Computed values

Y2SnN (R-3m) by GGA-PBEsol -> softest optical mode frequency at q = 0 (negative if unstable) 85.87 cm-1
WPt3Cu2 (P4/mmm) by GGA-PBEsol -> softest optical mode frequency at q = 0 (negative if unstable) 64.63 cm-1
rhombohedral Ni3Ge2 (R-3m, No. 166) by GGA-PBEsol -> softest optical mode frequency at q = 0 (negative if unstable) 86.85 cm-1
monoclinic CdSiPAs (Cc, No. 9) by GGA-PBEsol -> softest optical mode frequency at q = 0 (negative if unstable) 53.38 cm-1
cubic Ra2TlTaO6 (Fm-3m, No. 225) by GGA-PBEsol -> softest optical mode frequency at q = 0 (negative if unstable) 48.06 cm-1
tetragonal Y3Ru2Ni (P4/mmm, No. 123) by GGA-PBEsol -> softest optical mode frequency at q = 0 (negative if unstable) 66.26 cm-1
monoclinic Y2OBr2 (C2/m, No. 12) by rVV10 -> softest optical mode frequency at q = 0 (negative if unstable) 63.03 cm-1
tetragonal SrPd4Bi2 (P42/mnm, No. 136) by GGA-PBEsol -> softest optical mode frequency at q = 0 (negative if unstable) 37.09 cm-1
trigonal MnTe2 (P-3m1, No. 164) by LDA (remark: doubtful) -> softest optical mode frequency at q = 0 (negative if unstable) 113.9 cm-1
tetragonal MnCo5Zn2 (I4/mmm, No. 139) by r²SCAN -> softest optical mode frequency at q = 0 (negative if unstable) 129.2 cm-1
tetragonal Ta5Mo2 (I4/mmm, No. 139) by GGA-PBEsol -> softest optical mode frequency at q = 0 (negative if unstable) 50.30 cm-1
hexagonal Ti4GaC2S (P-6m2, No. 187) by GGA-PBEsol -> softest optical mode frequency at q = 0 (negative if unstable) 106.6 cm-1
orthorhombic ZrInSn (Cmcm, No. 63) by GGA-PBEsol -> softest optical mode frequency at q = 0 (negative if unstable) 66.39 cm-1
tetragonal AgCd2AlS4 (I-42m, No. 121) by PET-MAD-S 1.6 (machine-learned potential) -> softest optical mode frequency at q = 0 (negative if unstable) 45.46 cm-1
monoclinic Cs2Pb2STe2 (C2/m, No. 12) by GGA-PBEsol -> softest optical mode frequency at q = 0 (negative if unstable) 23.41 cm-1
trigonal CsK2At3 (P-3m1, No. 164) by PET-MAD-S 1.6+D3(BJ) (machine-learned potential) -> softest optical mode frequency at q = 0 (negative if unstable) 28.88 cm-1